Simulation summary

rhombohedral Na3TaSSe3 [R3m]; r2SCAN; lowest optical phonon at the zone centre (negative if imaginary) 34.35 cm⁻¹; mean electronic relative permittivity 2.388; long-wavelength refractive index (mean over directions) 1.545; birefringence (extraordinary less ordinary index) -0.021
cubic TiGe [P213]; PBEsol; density 6.291 g/cm³; mean distance to the nearest neighbour 2.609 Å; lattice constant a 5.029 Å; mean distance from the Ti site to its 13 nearest neighbours 2.878 Å; vs measured: TiGe (orthorhombic, Pmm2): density = 5.86 g/cm³